Calculated properties

crystal  space group  case  method  remark  result
gaseous Ru(chd)(CO)3  -  name: tricarbonyl(1,3-cyclohexadiene)ruthenium  G0W0@ωB97X-D3(BJ)//ωB97X-D3(BJ)  not checked against measurements  ionisation energy of occupied level 13, counted from the highest, degenerate levels grouped 15.7 eV; ionisation energy of occupied level 14, counted from the highest, degenerate levels grouped 15.9 eV; ionisation energy of occupied level 15, counted from the highest, degenerate levels grouped 16.7 eV; ionisation energy of occupied level 16, counted from the highest, degenerate levels grouped 17.4 eV; ionisation energy of occupied level 17, counted from the highest, degenerate levels grouped 18.7 eV; ionisation energy of occupied level 18, counted from the highest, degenerate levels grouped 19.9 eV
the reaction CH2OH* → CH2* + OH* on Rh(100)  -  -  RPBE//rev-vdW-DF2  not checked against measurements  Δ_rE for separately adsorbed species -0.37 eV
N(CH3)2 adsorbed on Mo(321) precovered with 7.2 C per nm²  -  1.67 nm² cell  optB88-vdW//rev-vdW-DF2  the same calculation in rev-vdW-DF2 missed its lab check on clean surfaces; the surface itself rearranges; the clean surface's cell may differ in width  E_ads − E_ads(clean surface), positive if weaker -0.44 eV
AlGa3P4  P-43m  interstitial chlorine atom (Cl_i), ordered compound, μ_i set to the pure elements  HSE  a lower state may be missing; not checked against measurements  ΔH_f (E_F = E_VBM + E_g/2) 2.62 eV; ground-state defect charge for E_F − E_V = E_g/2 1 e; defect formation energy ΔH_D,q (q = +1, E_F = E_V) 1.48 eV; defect formation energy ΔH_D,q (q = -1, E_F = E_V) 4.34 eV